Computed values

At the HSE06 level, Li on Sr's site in Sr6CaHf(BO3)6 (R-3) (remark: further charges may be stable) shows a (0/-1) defect level above the top of the valence band of 0.85 eV and a (0/-1) defect level below the bottom of the conduction band of 5.61 eV.

According to HSE06, the (001) surface of Pd(SeO3)2 (P21/c) (ending in half a plane of O over half a plane of O and Se, from the bulk band edges) has an ionization potential of 8.38 eV.

According to r²SCAN with HSE06 band edges, the Mo vacancy (VMo) in rocksaline MgMoN2 (remark: further charges may be stable) has a (-1/-2) defect level above the top of the valence band of 0.36 eV, a (-1/-2) defect level below the bottom of the conduction band of 0.88 eV, a (-2/-3) defect level above the top of the valence band of 0.92 eV and a (-2/-3) defect level below the bottom of the conduction band of 0.32 eV.

According to r²SCAN with HSE06 band edges, Ca on the K site (CaK) in orthorhombic potassium calcium fluoride (Pnma, no. 62) (remark: further charges may be stable) has an unpaired-electron count n_unp at a net charge of +1 of 0.00 and an unpaired-electron count n_unp at a net charge of 0 of 1.